Formula; Case; Theory; Remark; Interfacial segregation energy (Si bulk reference) [eV]; ΔV_dopant (electron energy, SiO2 − Si) [eV]
C_Si at the abrupt SiO2/Si(111) interface; 0.49×10¹⁴ cm⁻²; DFT (r2SCAN); "an idealized interface; this method failed its lab check"; -0.98; -0.05